crystal  symmetry  functional  calculated lowest direct bandgap [eV]  calculated E_g (with SOC) [eV]
Hg1 O9 Ra3 Ta2  P-3m1  r2SCAN  3.93  3.46